Simulation summary

Pb6Se2S3 in #5
functional: PBEsol
energy of formation: -0.41 eV/atom

2H-aluminum monophosphide, (0001)-plane biaxial strain: -0.8%
functional: PBEsol
lowest optical phonon at the zone centre (negative if imaginary): 97.89 cm⁻¹
mean lattice thermal conductivity at 300 K: 75.91 W/(m K)
lattice thermal conductivity across the c axis at 300 K: 76.12 W/(m K)
lattice thermal conductivity along the c axis at 300 K: 75.48 W/(m K)
mean lattice thermal conductivity at 300 K with a single isotope of each element: 75.91 W/(m K)
expt.: unstrained AlP (F-43m): thermal conductivity 0.9 W/(cm K) (300 K); unstrained AlP (cubic, F-43m): thermal conductivity 92 W/(m K); unstrained AlP (zincblende, F-43m): thermal conductivity 0.9 W/(cm K)

AgAuSn4 in #123
functional: r²SCAN
volume: 25.5 Å³/atom

D0a TiCu3, uniaxial strain ε = -3% along [010]
functional: r²SCAN
density of states within about 0.2 eV of the Fermi level: 0.627 states/eV per atom
energy relative to the unstrained cell: 5.372 meV/atom
uniaxial stress, positive in tension: -4.743 GPa

ordered Hf0.5Ti0.5Te3 in #6
functional: HSE06+D3(BJ)
density of states within about 0.2 eV of the Fermi level: 0.202 states/eV per atom

BaCa2LaIr in #123
functional: r2SCAN+rVV10
density of states within about 0.2 eV of the Fermi level: 0.749 states/eV per atom

Ti2CSi in P63/mmc, +0.5% biaxial strain in the (0001) plane
functional: PBEsol
energy relative to the unstrained cell: 0.680 meV/atom
mean in-plane stress, positive in tension: 1.655 GPa

MgCuO2 in #67, uniaxial strain ε = +1.5% along [010]
functional: SevenNet-0 (machine-learned potential)
lowest optical phonon at the zone centre (negative if imaginary): 112.1 cm⁻¹